crystal & symmetry & case & theory & remark & result & experiment \\
\hline
rhombohedral KNaBa₂S₃ & R3m, no. 160 & - & r2SCAN+rVV10 & - & crystal density 3.32 g cm⁻³; signed distance to the hull of all other phases (positive above) 62 meV per atom; cohesive energy 4.15 eV per atom & - \\
hexagonal Zn₃PtO₅ & P6₃/mmc, no. 194 & - & r2SCAN meta-GGA & - & crystal density 7.53 g cm⁻³; signed distance to the hull of all other phases (positive above) 138 meV per atom; cohesive energy 3.88 eV per atom; density of states at the Fermi level 0.30 per eV per atom & - \\
triclinic AuGe₂BO₆ & P-1, no. 2 & - & r2SCAN meta-GGA & - & crystal density 6.68 g cm⁻³; signed distance to the hull of all other phases (positive above) 67 meV per atom; cohesive energy 5.11 eV per atom & - \\
cubic Fe₇Al₄Ge₆ & Im-3m, no. 229 & - & r2SCAN meta-GGA & - & average volume per atom 13.4 Å³/atom & - \\
monoclinic Ag₂HgSiTeS₃ & Cm, no. 8 & - & r2SCAN+rVV10 & - & shear modulus 15 GPa; Young's modulus 42 GPa & - \\
monoclinic MnFeGe₂ & C2/m, no. 12 & - & r2SCAN meta-GGA & - & average volume per atom 14.7 Å³/atom & - \\
tetragonal CaMg₃Nb₅ & P4/nmm, no. 129 & - & r2SCAN meta-GGA & - & crystal density 4.97 g cm⁻³; signed distance to the hull of all other phases (positive above) 52 meV per atom; cohesive energy 4.37 eV per atom; density of states at the Fermi level 0.98 per eV per atom & - \\
ZrSnGe & Cmcm & - & r2SCAN meta-GGA & - & average volume per atom 22.8 Å³/atom & - \\
monoclinic Au₄ZrO₄ & C2/c, no. 15 & - & r2SCAN meta-GGA & - & net spin moment 0.00 μB/atom & - \\
chalcopyrite BeSnN₂ & - & - & r2SCAN+rVV10 & - & crystal density 5.91 g cm⁻³; cohesive energy 4.74 eV per atom & - \\
tetragonal Ca₂NiAg & P4/mmm, no. 123 & - & r2SCAN meta-GGA & - & crystal density 4.56 g cm⁻³; signed distance to the hull of all other phases (positive above) 163 meV per atom; cohesive energy 2.97 eV per atom; density of states at the Fermi level 0.59 per eV per atom & - \\
BaMgS2 & Pnma & - & r2SCAN+rVV10 & - & crystal density 3.78 g cm⁻³; signed distance to the hull of all other phases (positive above) 25 meV per atom; cohesive energy 4.60 eV per atom & - \\
fcc Fe & Fm-3m & - & r2SCAN meta-GGA & - & largest atomic magnetic moment 2.93 μ_B; magnetic polarization J 2.70 T; unsigned degree of spin polarisation at E_F 65 %; ferromagnetic stabilization energy relative to the lowest competing magnetic order 296 meV per magnetic atom & ordered moment = 0.7 μB (γ (fcc), for Fe, approximate, metastable γ-Fe at low temperature); Fe (fcc, Fm-3m): saturation moment per atom = 2.5 μB (film, metastable fcc, epitaxial, high-spin, lattice constant 3.65 A) \\
Na19Sm13Bi8O40 & P1 & - & HSE06 hybrid DFT & 4f levels left out & calculated E_gap 1.55 eV & - \\
rhombohedral MnZn₂Ga₂P₄ & R3m, no. 160 & - & r2SCAN+rVV10 & - & average volume per atom 18.8 Å³/atom & - \\
WCuSi2 & P21 & - & r2SCAN meta-GGA & - & net spin moment 0.00 μB/atom & - \\
orthorhombic Ge₂WO₇ & Immm, no. 71 & - & r2SCAN+rVV10 & - & crystal density 5.98 g cm⁻³; signed distance to the hull of all other phases (positive above) 252 meV per atom; cohesive energy 5.47 eV per atom & - \\
orthorhombic SeO₂ & Cmce, no. 64 & spin-unpolarized & r2SCAN+rVV10 & - & shear modulus 10.7 GPa; Young's modulus 27.9 GPa & - \\
trigonal Co₃NiSn₂ & P-3, no. 147 & - & r2SCAN meta-GGA & the magnetic order is undecided & largest atomic magnetic moment 1.91 μ_B; magnetic polarization J 0.62 T; unsigned degree of spin polarisation at E_F 46 %; ferromagnetic stabilization energy relative to the lowest competing magnetic order 0.0 meV per magnetic atom & - \\
orthorhombic Sr₄N₂S & Pnma, no. 62 & - & r2SCAN meta-GGA & - & net spin moment 0.00 μB/atom & - \\
tetragonal FeO₂ & I-42d, no. 122 & - & r2SCAN meta-GGA & - & shear modulus 19 GPa; Young's modulus 43 GPa & - \\
triclinic Cu₂Be₂O₅ & P1, no. 1 & - & r2SCAN meta-GGA & - & largest atomic magnetic moment 0.64 μ_B; magnetic polarization J 0.00 T; unsigned degree of spin polarisation at E_F 0.00 %; ferromagnetic stabilization energy relative to the lowest competing magnetic order -49 meV per magnetic atom & - \\
cubic Ca₂₁Bi₈Br₁₈ & Fm-3m, no. 225 & - & r2SCAN meta-GGA & - & crystal density 3.97 g cm⁻³; signed distance to the hull of all other phases (positive above) 17 meV per atom; cohesive energy 3.61 eV per atom & - \\
cubic CeNi₂ & Fd-3m, no. 227 & - & r2SCAN meta-GGA & - & shear modulus 44 GPa; Young's modulus 119 GPa & - \\